[HSE12] ZnHg2MgTe4 (space group Pmm2, orthorhombic): conduction-band effective mass = 0.09 m_0
[HSE06] TaSi (space group Pnma, orthorhombic), ε_[001] = +0.5%, uniaxial: lowest ω_opt(Γ) (< 0 if imaginary) = 100.6 cm^-1
[HSE06+BSE] Zr2Y2O7 (space group C2/m, monoclinic): binding energy E_bind of the lowest momentum-direct exciton = 0.701 eV, index of refraction at 589 nm (excitons included) = 2.007
[vdW-DF2] AlB3N3P (space group Cm, monoclinic): calculated Eg = 0.90 eV
[optPBE-vdW] GaSnSbTe4 (space group R3m): density of states N(E) averaged over approximately EF ± 0.2 eV = 0.409 states/eV per atom
[evGW0@r²SCAN] ZnMgO2 (space group P4/mmm, tetragonal), ε_[110] = -1%, uniaxial: calculated Eg = 4.13 eV; vs experiment: Mg0.5Zn0.5O (alloy): band gap 4.5 eV (film)
[HSE06+D3(BJ)] SbI3Br2Cl6 (space group P-1, triclinic), pressure: 1.5 GPa: calculated Eg = 2.06 eV
[r2SCAN] AuYCa2O6 (space group Fm-3m, cubic) (remark: doubtful): hole effective mass (harmonic mean over directions) = 2.011 m_0
[PBEsol] CdPb4S3Se2 (space group R3m, rhombohedral) (remark: without LO-TO splitting): ω_max(Γ) = 231 cm^-1
[r2SCAN] Sr2OS (space group R-3m) (remark: without LO-TO splitting): ω_max(Γ) = 328 cm^-1
[HSE06] Cd4SbAsBr2 (space group I-4, tetragonal): formation energy from the elements = -0.48 eV per atom
[HSE06] RhAsSe (space group P213, cubic), pressure: 10 GPa: average volume per atom = 16.4 Å³/atom
[optB88-vdW] Ag2Pt3Pd3 (space group C2/m, monoclinic): density of states N(E) averaged over approximately EF ± 0.4 eV = 0.991 states/eV per atom
[HSE06] Ge3Si (space group R3m, rhombohedral): average volume per atom = 22.1 Å³/atom
[SCAN+rVV10] Bi2Ru2ZrHf (space group P-4m2, tetragonal), using the HfZrRu2Sb2 cell parameters: calculated Eg = 0.00 eV
[r²SCAN+rVV10] MgCaCs2As2 (space group P-4m2, tetragonal): average volume per atom = 33.3 Å³/atom